Calculated properties

Pd6Au3Pb [P21/m] | r2SCAN | shear modulus: 34 GPa | elastic modulus: 95 GPa
Ca2Cl2CuO2 [No. 139] | r2SCAN | shear modulus: 37 GPa | elastic modulus: 91 GPa
V2Ru intermetallic [No. 139] | r2SCAN | shear modulus: 113 GPa | elastic modulus: 296 GPa
Y31TcAg32 [Im-3m] | r2SCAN | shear modulus: 25 GPa | elastic modulus: 68 GPa